Calculations on Cu3Au-type Au₃Li with optB88-vdW yield a lowest optical phonon at the zone centre (negative if imaginary) of 80.96 cm⁻¹.
With PET-OMat-S (machine-learned potential), we obtain for an atomically thin sheet of AlBN₂ a lowest optical phonon at the zone centre (negative if imaginary) of 195.7 cm⁻¹.
Calculations on rutile-type vanadium(II) fluoride ((001) biaxial strain, ε = -0.5%) with PBEsol yield a lowest optical phonon at the zone centre (negative if imaginary) of 30.66 cm⁻¹.
Calculations on Ti2N2O [Cmc21] with MACE-MPA-0 (machine-learned potential) yield a lowest optical phonon at the zone centre (negative if imaginary) of 80.05 cm⁻¹.
Calculations on mercury telluride [F-43m, #216] (uniaxial [110] strain of -1.6%) with Stillinger-Weber (force field) yield a lowest optical phonon at the zone centre (negative if imaginary) of 171.1 cm⁻¹.
With PBEsol, we obtain for zirconium silicate [F-43m, #216] (at the lattice parameters of TiSiO₄) a lowest optical phonon at the zone centre (negative if imaginary) of -229.8 cm⁻¹ and a mean electronic relative permittivity of 2.296. When unstrained ZrSiO4 (phase not stated) is measured, the electronic permittivity is 3.8 (refractive index squared).
Calculations on Ga3PAs2 [P3m1] with revPBE yield a lowest optical phonon at the zone centre (negative if imaginary) of 56.60 cm⁻¹.
With rigid-ion Morse (force field), we obtain for Mg₄MnO₅ [I4/mmm, #139] a lowest optical phonon at the zone centre (negative if imaginary) of 129.1 cm⁻¹.
Calculations on GaAlSb₂ [P-4m2, #115] with PBE yield a lowest optical phonon at the zone centre (negative if imaginary) of 59.09 cm⁻¹.
With SevenNet-0 (machine-learned potential), we obtain for Pb₂TiSnO₆ [P4/mmm, #123] a lowest optical phonon at the zone centre (negative if imaginary) of -208.2 cm⁻¹.
With PBE, we obtain for GaSn [I-4m2, #119] a lowest optical phonon at the zone centre (negative if imaginary) of 28.39 cm⁻¹.
With PBEsol, we obtain for ZrMoN₂ [P-6m2, #187] a lowest optical phonon at the zone centre (negative if imaginary) of 142.8 cm⁻¹.
Calculations on InAlPAs [R3m, #160] ((0001) biaxial strain, ε = +3%) with PBEsol yield a lowest optical phonon at the zone centre (negative if imaginary) of 68.97 cm⁻¹.
With PET-OMat-S (machine-learned potential), we obtain for In₂GaAs₃ [Imm2, #44] a lowest optical phonon at the zone centre (negative if imaginary) of 51.21 cm⁻¹.
With PET-OMat-S (machine-learned potential), we obtain for Hf₃Mn [P4/mmm, #123] a lowest optical phonon at the zone centre (negative if imaginary) of 67.91 cm⁻¹.
With r²SCAN, we obtain for MgCdSe₂ [R3m, #160] ((10-10) biaxial strain, ε = +0.5%) a lowest optical phonon at the zone centre (negative if imaginary) of 45.36 cm⁻¹, a mean electronic relative permittivity of 5.213 and a long-wavelength refractive index (mean over directions) of 2.283.
Calculations on Li₂MnN₂ [P-3m1, #164] with r²SCAN yield a lowest optical phonon at the zone centre (negative if imaginary) of 327.3 cm⁻¹.
With CHGNet 0.3.0 (machine-learned potential), we obtain for MnAu₂ [I4/mmm, #139] a lowest optical phonon at the zone centre (negative if imaginary) of 61.43 cm⁻¹.
Calculations on Th3P4-type zirconium(IV) nitride with MACE-MPA-0 (machine-learned potential) yield a lowest optical phonon at the zone centre (negative if imaginary) of 116.3 cm⁻¹.
With SevenNet-0 (machine-learned potential), we obtain for niobium phosphide [I4₁md, #109] ((110) biaxial strain, ε = +1.5%) a lowest optical phonon at the zone centre (negative if imaginary) of 120.0 cm⁻¹.
With SevenNet-l3i5 (machine-learned potential), we obtain for rock-salt zirconium nitride [Fm-3m, #225] (uniaxial [110] strain of -0.8%) a lowest optical phonon at the zone centre (negative if imaginary) of 452.5 cm⁻¹.
Calculations on BaCaZr₂O₆ [Pmm2, #25] with SevenNet-l3i5 (machine-learned potential) yield a lowest optical phonon at the zone centre (negative if imaginary) of -126.5 cm⁻¹.
Calculations on Be₇HgSe₆Te₂ [Amm2, #38] with PET-OMAD-S (machine-learned potential) yield a lowest optical phonon at the zone centre (negative if imaginary) of 29.56 cm⁻¹.
With PET-OMat-S (machine-learned potential), we obtain for TiMoCu₄ [F-43m, #216] a lowest optical phonon at the zone centre (negative if imaginary) of 99.96 cm⁻¹.